Simulation summary

[r²SCAN+rVV10 on rescaled r²SCAN geometries] MoP (space group P-6m2), N bound to the Mo vacancy, N next to 3 P and 1 Mo (remark: not checked against measurements): binding energy of interstitial N to the vacancy (positive if they attract, without zero-point energy) = 0.99 eV, binding energy of interstitial N to the vacancy (positive if they attract, with zero-point energy from r2SCAN) = 1.02 eV